DFT results

Within r2SCAN with HSE06 band edges, As incorporated on the Si sublattice in tetragonal hafnium silicate (I41/amd) (remark: the host's gap may be too narrow; this method missed its lab check) is found to have a (+/−) thermodynamic transition level above the valence band edge of 4.31 eV and a (+/−) thermodynamic transition level below the conduction band edge of 2.93 eV.
Within DFT-HSE06, an interstitial C atom in m-zirconia (remark: a lower state may be missing; the host's gap may be too narrow; this method missed its lab check) is found to have a (4+/2+) thermodynamic transition level above the valence band edge of 2.44 eV, a (4+/2+) thermodynamic transition level below the conduction band edge of 2.83 eV, a (2+/0) thermodynamic transition level above the valence band edge of 3.68 eV and a (2+/0) thermodynamic transition level below the conduction band edge of 1.58 eV.
Within DD-RSH-CAM, Sb incorporated on the Pb sublattice in rhombohedral PZT 50/50 (R3m) (Wyckoff 3a site, 9-fold coordinated by O, mean neighbour distance 2.77 Å) (remark: this method missed its lab check) is found to have a (3+/+) thermodynamic transition level above the valence band edge of 0.88 eV, a (3+/+) thermodynamic transition level below the conduction band edge of 3.51 eV, a (+/0) thermodynamic transition level above the valence band edge of 3.30 eV and a (+/0) thermodynamic transition level below the conduction band edge of 1.08 eV.
Within DD-RSH-CAM, W on Cd's site in wurtzite CdSe (P63mc) (remark: spin-orbit coupling matters here, and is left out; less sure for a partly filled d or f shell) is found to have a (2+/+) thermodynamic transition level above the valence band edge of 1.47 eV and a (2+/+) thermodynamic transition level below the conduction band edge of 0.63 eV.
Zn incorporated on the C sublattice in 4H-silicon carbide (P63mc) (lattice site of multiplicity 2 and Wyckoff letter b, bonded to 4 Si, bond lengths averaging 1.88 Å) was studied in DFT-HSE06 (remark: the host's gap may be too narrow), where its (2+/+) thermodynamic transition level above the valence band edge equals 0.91 eV, its (2+/+) thermodynamic transition level below the conduction band edge equals 2.23 eV, its (+/0) thermodynamic transition level above the valence band edge equals 1.62 eV, its (+/0) thermodynamic transition level below the conduction band edge equals 1.52 eV, its (0/−) thermodynamic transition level above the valence band edge equals 2.27 eV and its (0/−) thermodynamic transition level below the conduction band edge equals 0.87 eV.
A substitutional Ag dopant in silicon was studied in DFT-HSE06 (remark: less sure for a partly filled d or f shell), where its (+/0) thermodynamic transition level above the valence band edge equals 0.35 eV, its (+/0) thermodynamic transition level below the conduction band edge equals 0.79 eV, its (0/−) thermodynamic transition level above the valence band edge equals 0.75 eV and its (0/−) thermodynamic transition level below the conduction band edge equals 0.39 eV. Measurements on Si (Fd-3m) find a defect level above the valence band of 0.34 eV (for Ag, donor, Ag(D) centre), a defect level below the conduction band of 0.79 eV (for Ag, donor), a defect level above the valence band of 0.34 eV (for Ag, 300 K, acceptor) and a defect level below the conduction band of 0.54 eV (single crystal, for Ag, acceptor).
Ni incorporated on the Pb sublattice in macedonite (lead titanate) was studied in DFT-HSE06 (remark: less sure for a partly filled d or f shell; the host's gap is unsure; this method missed its lab check), where its (+/0) thermodynamic transition level above the valence band edge equals 0.43 eV, its (+/0) thermodynamic transition level below the conduction band edge equals 2.72 eV, its (0/−) thermodynamic transition level above the valence band edge equals 2.31 eV and its (0/−) thermodynamic transition level below the conduction band edge equals 0.83 eV.
Interstitial H next to interstitial H in wurtzite GaN (P63mc) (in its lowest form at each charge) was studied in DFT-HSE06 (remark: the pair may not be bound; not checked against measurements), where its (2+/0) thermodynamic transition level above the valence band edge equals 1.83 eV, its pressure coefficient of the (+2/0) transition level relative to the valence band maximum equals -23 meV/GPa and its pressure coefficient of E_C − ε(+2/0) equals 62 meV/GPa.